Computed values

SnGeSi₄N₈ (Pm); GFN1-xTB (tight binding); hole mass (harmonic mean over directions): 2.092 m_e
Sc₂Ga₂Al₃N₇ (Cm); PBEsol; hole mass (harmonic mean over directions): 0.523 m_e
ordered Si₀.₆₂₅Ge₀.₃₇₅ (P-43m), (111) biaxial strain, ε∥ = +2.4%, ε⊥ = 0; PBE; hole mass (harmonic mean over directions): 0.145 m_e; energy relative to the unstrained cell: 14.78 meV/atom; mean in-plane stress, positive in tension: 4.316 GPa
Pb₂TiHfO₆ (P4/mmm); PBE; hole mass (harmonic mean over directions): 0.421 m_e
SrPbHfTiO₆ (Pmmm), (001) biaxial strain, ε∥ = +3%, ε⊥ = 0; PBEsol; hole mass (harmonic mean over directions): 0.502 m_e; energy relative to the unstrained cell: 27.45 meV/atom; mean in-plane stress, positive in tension: 10.98 GPa
AuBr (I4₁/amd), under 4 GPa pressure; PBE+D3; hole mass (harmonic mean over directions): 0.335 m_e
geikielite (MgTiO₃) (R-3), -3% uniaxial deformation along [11-20]; PBE (remark: doubtful); hole mass (harmonic mean over directions): 1.786 m_e
B₃Sb₂As (Imm2), -1.5% (001) biaxial strain; LDA; hole mass (harmonic mean over directions): 0.228 m_e; energy relative to the unstrained cell: 5.910 meV/atom; mean in-plane stress, positive in tension: -4.043 GPa
LuInN₂ (P3m1); PBEsol (remark: doubtful); hole mass (harmonic mean over directions): 1.502 m_e
Mo₂S₂SeTe (P3m1), +1% (0001) biaxial strain; r2SCAN+rVV10 (remark: doubtful: the gap is so narrow that the bands may be inverted); hole mass (harmonic mean over directions): 0.895 m_e
BaSrZr2O6 (Fm-3m), at 16 GPa; TPSS; hole mass (harmonic mean over directions): 1.169 m_e
Ti₂N₂O (Cmc2₁), +0.75% (010) biaxial strain; AM05 (remark: doubtful); hole mass (harmonic mean over directions): 1.825 m_e
ScGaSi₂O₇ (C2); PBEsol; hole mass (harmonic mean over directions): 2.101 m_e
InGaZnO₄ (R3m), +3% strain along the [0001] axis, no transverse cell relaxation; PBE; hole mass (harmonic mean over directions): 1.042 m_e
Ba₃HfTi₂O₉ (Amm2), -1% uniaxial deformation along [001]; PBE (remark: doubtful); hole mass (harmonic mean over directions): 1.345 m_e
SnGeHf2O8 (Cmm2), at 8 GPa; optB88-vdW; hole mass (harmonic mean over directions): 1.899 m_e
Sn₃ZnO₄ (C2/m); LDA; hole mass (harmonic mean over directions): 1.214 m_e
LiAgF₄ (P2₁/c), +4.5% uniaxial deformation along [100]; r2SCAN (remark: doubtful); hole mass (harmonic mean over directions): 5.128 m_e
Ga₄Al₂P₃As₃ (P3m1), +1% strain along the [11-20] axis, no transverse cell relaxation; LDA; hole mass (harmonic mean over directions): 0.205 m_e
PbS, 2D sheet; PW91; hole mass (harmonic mean over directions): 0.179 m_e
ordered WSe₁.₂₅Te₀.₇₅ (P3m1), -1.5% strain along the [1-100] axis, no transverse cell relaxation; PBE+D3(BJ); hole mass (harmonic mean over directions): 1.057 m_e; energy relative to the unstrained cell: 3.046 meV/atom; uniaxial stress, positive in tension: -2.910 GPa
NaLi₃H₈N₄ (C2); PBE; hole mass (harmonic mean over directions): 2.865 m_e
YNbO₄ (P-4m2); PBEsol; hole mass (harmonic mean over directions): 1.342 m_e
ordered Hf₀.₂₅Ti₀.₇₅O₂ (C2/m), +3.6% shear deformation between [001] and [010]; GLLB-SC; hole mass (harmonic mean over directions): 2.694 m_e
Cu2CdSnO4 (C2/m); LDA+U (remark: doubtful: the gap is so narrow that the bands may be inverted); hole mass (harmonic mean over directions): 2.237 m_e
HfSnS₄ (P3m1), +0.75% shear deformation between [1-100] and [11-20]; LDA; hole mass (harmonic mean over directions): 0.686 m_e; energy relative to the unstrained cell: 0.222 meV/atom; shear stress: 0.422 GPa
AlB₅N₆ (Amm2), under 3 GPa pressure; LAK (remark: doubtful); hole mass (harmonic mean over directions): 1.138 m_e
ScGe₂SbS₅ (P3m1); LDA; hole mass (harmonic mean over directions): 1.092 m_e; shear modulus (Hill average): 36.16 GPa; Young's modulus (Hill average): 89.51 GPa; elastic constant C11: 122.2 GPa; elastic constant C12: 34.59 GPa
Mo₂SSe₂Te (P2₁/m), +1.2% (001) biaxial strain; r2SCAN+D3(BJ); hole mass (harmonic mean over directions): 0.998 m_e; energy relative to the unstrained cell: 3.679 meV/atom; mean in-plane stress, positive in tension: 2.365 GPa
wurtzite-derived ZnSiN₂; r2SCAN; hole mass (harmonic mean over directions): 1.173 m_e
Sb₂WO₆ (Aea2); rSCAN (remark: doubtful: it relaxed to a cell whose proportions differ from the given one's by over 8%); hole mass (harmonic mean over directions): 1.350 m_e
ordered Mg₀.₅Hg₀.₅Se (Pm); PBEsol; hole mass (harmonic mean over directions): 0.194 m_e